Calculated properties

| formula | space group | functional | result |
|---|---|---|---|
| monoclinic Cu₂CdP₈ | P2₁/c | HSE06 | calculated least direct gap 1.48 eV |
| Ca4CoHf5Ti5TaO28 | P1 | HSE06 | calculated least direct gap 4.33 eV; calculated band gap with spin-orbit coupling 4.28 eV |
| Au3VTe4 | P-43m | HSE06 | calculated least direct gap 1.23 eV |
| monoclinic Rb₅AlO₄ | P2₁/c | HSE06 | calculated least direct gap 3.07 eV |
| orthorhombic MgGaAlO₄ | Imma | HSE06 | calculated least direct gap 5.35 eV; calculated band gap with spin-orbit coupling 5.35 eV |
| orthorhombic CsLiMg₃Bi₂Se | Aem2 | HSE06 | calculated least direct gap 1.63 eV |
| K2Se5 | P212121 | HSE06 | calculated least direct gap 1.63 eV |
| monoclinic Ca₂(O₂)Cl₂ | C2/m | HSE06 | calculated least direct gap 5.76 eV |